Compound	Case	Functional	Remark	Transition level (0/−2) below E$_{c}$ [eV]	Transition level (0/−2) above E$_{v}$ [eV]
oxygen interstitial in low-density a-InGaZnO$_{4}$ with a density of 5.24 g cm⁻³	site whose relaxed q = 0 state is a peroxy group, bonds in Å: first O to Ga 1.86 and In 2.18, second O to Zn 2.02 and In 2.18	DD-PBE0	a learned potential made the glass; not checked against measurements, and a related check on crystals missed; one site in one model	1.39	2.33